Simulation summary

Al(hfac)(CH3) adsorbed on Al-terminated θ-CuAl2(001) (hfac: hexafluoroacetylacetonate) was studied in optB88-vdW//rev-vdW-DF2 (remark: the same calculation in rev-vdW-DF2 missed its lab check), where its ΔE_form, energy zero set by solid Al and CH4, H2O, HF and H2 gases equals 5.49 eV. Within r2SCAN+rVV10//rev-vdW-DF2, the CH3CHC(C)O adsorbate on Ru(10-15) (remark: the same calculation in rev-vdW-DF2 missed its lab check) is found to have a formation energy w.r.t. CH4(g) + H2O(g) + H2(g) of 2.75 eV.